Relaxed structures from a DFT study of the reaction SiH2I2* → SiHI2* + H* on Si-terminated NbSi2(10-12) precovered with 7.8 CH3 per nm²

They can include metastable forms and reference structures, such as a clean host or a free molecule. Learned potentials proposed many of the starting structures, and made any amorphous part.

A slab (C12H36Nb27Si60), relaxed in rev-vdW-DF2 with the first 45 atoms held:
135
Lattice="14.3393 0 0 -4.658 10.7008 0 0 0 25" pbc="T T F"
Si 10.837 1.617 6
Si 6.56 2.243 6.037
Si -0.275 5.184 6
Si 9.787 5.81 6.037
Si 2.952 8.751 6
Si -1.325 9.377 6.037
Si 13.782 0.504 6.487
Si 2.67 4.071 6.487
Si 5.897 7.638 6.487
Nb 8.364 0.541 6.881
Si 4.105 1.081 6.863
Nb 11.592 4.108 6.881
Si 7.332 4.648 6.863
Nb 0.479 7.674 6.881
Si 10.559 8.215 6.863
Nb 0.284 2.986 7.313
Nb 3.511 6.553 7.313
Nb 6.738 10.12 7.313
Nb 1.702 0.082 7.744
Nb 4.929 3.648 7.744
Nb 8.156 7.215 7.744
Si 9.119 3.031 7.763
Si -1.993 6.598 7.763
Si 1.234 10.165 7.763
Si 12.238 1.901 8.138
Si 1.126 5.468 8.138
Si 4.353 9.035 8.138
Si 6.803 2.023 8.588
Si 2.526 2.649 8.626
Si 10.03 5.59 8.588
Si 5.753 6.216 8.626
Si -1.082 9.157 8.588
Si 8.981 9.783 8.626
Si 9.748 0.911 9.076
Si -1.364 4.478 9.076
Si 1.863 8.045 9.076
Nb 4.331 0.947 9.47
Si 0.071 1.487 9.451
Nb 7.558 4.514 9.47
Si 3.298 5.054 9.451
Nb 10.785 8.081 9.47
Si 6.525 8.621 9.451
Nb 10.589 3.393 9.901
Nb -0.523 6.96 9.901
Nb 2.704 10.526 9.901
Nb 12.018 0.486 10.316
Si 5.082 3.458 10.33
Si 8.315 7.022 10.327
Nb 4.133 7.62 10.278
Si -2.804 10.573 10.321
Nb 0.898 4.074 10.38
Si 8.203 2.274 10.674
Si 11.421 5.865 10.676
Si 0.334 9.442 10.727
Si 1.753 6.663 11.103
Si 9.195 9.548 11.239
Si 2.658 2.446 11.28
Si 12.852 3.076 11.288
Si 5.997 5.979 11.314
Si 4.949 10.227 11.277
Si 5.635 1.35 11.691
Si 8.898 4.937 11.74
Si -2.139 8.465 11.744
Nb 0.256 1.294 11.967
Nb 3.564 5.017 11.986
Si -0.755 5.452 12.048
Nb 6.754 8.53 11.989
Si 10.413 1.875 12.11
Si 2.662 8.997 12.077
Nb 3.328 0.193 12.412
Nb 9.827 7.326 12.411
Nb 6.548 3.659 12.479
Nb 11.176 4.469 12.831
Si 4.484 7.551 12.839
Nb 7.85 0.946 12.851
Nb 0.181 7.869 12.856
Si 12.14 0.394 12.96
Si 4.081 2.776 13.175
Si -3.643 9.834 13.177
Si 1.303 5.087 13.274
Si 7.444 6.381 13.299
Si 8.96 3.227 13.434
Si 1.038 10.222 13.374
Si -2.186 6.742 13.536
Si 2.489 7.121 13.988
Si -0.577 1.68 14.338
H -1.421 4.031 14.286
Si 6.157 9.534 14.313
H 11.579 2.764 14.395
H 3.683 10.035 14.363
H 9.525 7.778 14.47
H 3.128 0.68 14.55
H 9.361 0.873 14.558
C 9.935 8.835 14.63
C 3.347 1.792 14.66
C 6.736 2.151 14.671
H 6.422 3.233 14.691
C 12.556 3.103 14.786
C 4.587 10.497 14.829
H 2.371 2.228 14.902
H 9.046 9.391 14.947
H 10.419 4.755 14.99
H -0.167 7.847 14.956
H 5.869 1.618 15.076
H 0.817 3.404 15.097
C 9.578 4.009 15.074
C 1.019 4.482 15.081
C 6.861 6.024 15.109
C -1.234 7.451 15.053
H 5.87 6.486 15.234
H 7.528 2.109 15.437
H 6.763 4.967 15.379
H 4.004 1.835 15.542
H 8.767 4.59 15.527
H -1.775 8.295 15.499
H -3.722 8.725 15.483
H 1.955 4.645 15.635
H 0.2 4.995 15.603
H 9.918 3.238 15.779
H 7.552 6.495 15.825
H -1.125 6.648 15.799
H 12.436 3.342 15.855
C 2.856 7.176 15.866
H 4.4 10.492 15.915
H 0.732 0.344 16.083
C -0.137 1.015 16.081
H 3.64 6.456 16.148
H 3.207 8.188 16.126
C 6.761 9.141 16.083
H 7.71 8.605 16.183
H 1.954 6.967 16.46
H 13.362 0.506 16.576
H 5.975 8.537 16.566
H 6.826 10.087 16.644
H 0.117 1.893 16.698
